Calculated properties

| Compound | Space group | System | Functional | Result |
|---|---|---|---|---|
| Ca₄BiS₂Cl | I4/mmm | - | TPSSh | calculated minimum direct energy gap 1.811 eV |
| Bi₃SbV₄O₁₆ | P2 | ε_biax = +1.6% in the (100) plane | TASK | calculated minimum direct energy gap 2.509 eV |
| Ga4Al4TeSe7 | P3m1 | +1.5% biaxial strain in the (0001) plane | HSE06+D3(BJ) | calculated minimum direct energy gap 1.794 eV |
| Ag₂Al₂S₃Te | C2 | +1.6% uniaxial strain parallel to [001] | GW (G0W0@HSE06) | calculated minimum direct energy gap 3.054 eV |
| SnGeO3 | R-3 | +2% uniaxial strain along [11-20] | PBEsol0 | calculated minimum direct energy gap 4.503 eV |
| ordered Ga₀.₂Al₀.₈N | I4/m | -1.5% uniaxial strain parallel to [100] | DD-r²SCANH | calculated minimum direct energy gap 6.021 eV |
| Ga₃PAsSb | P3m1 | +1% uniaxial strain parallel to [0001] | hybrid DFT (HSE06) | calculated minimum direct energy gap 0.274 eV |
| Pb4Bi4Se5Te5 | Pm | +1.6% biaxial strain in the (001) plane | HSE06@PBE | calculated minimum direct energy gap 0.940 eV |
| Mg2NF | Fd-3m | - | hybrid DFT (HSE06) | calculated minimum direct energy gap 2.159 eV |
| C₈H₈I₄ | P2₁/c | - | DSH | calculated minimum direct energy gap 4.581 eV |
| Ti2Pt2InSb | I-42d | +2.4% biaxial strain in the (001) plane | DFT-PBEsol | calculated minimum direct energy gap 0.663 eV |
| ordered Ge₀.₅Si₂.₅N₄ | F4̄3m | - | DFT (LDA) | calculated minimum direct energy gap 3.408 eV |
| C₁₀H₁₀Cl₄N₂Pt | C2/m | at a pressure of 6 GPa | DD-r²SCANH | calculated minimum direct energy gap 3.026 eV |
| Hf₂Pd₂GaBi | P4̄m2 | - | QSGW | calculated minimum direct energy gap 0.446 eV |
| Cs3Rb2CuBiSb | R3m | at 4 GPa | hybrid DFT (HSE06) | calculated minimum direct energy gap 1.969 eV; mh* (harmonic average over directions) 0.948 m₀ |
| CS₂ | P4₂/mnm | at a pressure of 4 GPa | SOGGA11-X | calculated minimum direct energy gap 5.058 eV |